| Compound | Case | Functional | Remark | Bader charge on Hf in the ground state [e] | Hf Bader charge (core-hole state, incl. hole charge) [e] |
|---|---|---|---|---|---|
| monoclinic HfO₂(-111) hydroxylated to 2.3 bridged and 2.3 terminal OH groups/nm² | surface Hf atom (bonded to 6 O, and to O of the adsorbate; 1.8 Å below the adsorbate-free surface's top heavy atom; one of 2 alike) beside the adsorbed product of the step OH* + MeSO3H → O3SMe* + H2O, coverage 0.76 per nm² | r2SCAN on r2SCAN+rVV10 geometries | the product may have lower forms | 2.67 | 2.82 |